Within r2SCAN+rVV10, NF3 on hydroxyl-covered monoclinic HfO2 (-111) with μ1-OH, bridging OH and H2O densities of 2.3, 2.3 and 2.3 nm⁻², respectively (coverage 0.76 per nm², reacted: split into NOF (with O from the surface, unbound) and 2 × F (on Hf), 2 F-N bonds opened) (remark: not checked against measurements; other products may be lower) is found to have a reactive adsorption energy relative to the gas-phase molecule (negative = exothermic) of -5.01 eV.